At the PET-OMat-S (machine-learned potential) level, Y$_{3}$Au$_{2}$In (P4/mmm) (+2% (100) biaxial strain, out-of-plane dimension fixed) (remark: without LO-TO splitting) shows an ω$_{max}$(Γ) of 146 cm⁻¹.